| compound | space group | theory | bulk modulus K [GPa] |
|---|---|---|---|
| AgGaGeO4 | I-4 | MACE-MPA-0 (machine-learned potential) | 56 |
| IrSiTe | P21/c | GGA-PBEsol | 149 |
| MoTa<sub>2</sub>V<sub>3</sub>C<sub>6</sub> | #99 | GGA-PBEsol | 325 |
| In<sub>6</sub>PSb<sub>4</sub>As | #5 | GGA-PBEsol | 48 |
| Cd2Hg2Se2STe | Pm | DFT-LDA | 54 |
| Na<sub>3</sub>Fr<sub>2</sub>I<sub>2</sub>Cl<sub>3</sub> | #8 | PET-MAD-S 1.6 (machine-learned potential) | 15 |
| Mg<sub>2</sub>SiGePSb<sub>3</sub> | #1 | HSE | 52 |
| AlZnY<sub>2</sub>C | #123 | HSE | 93 |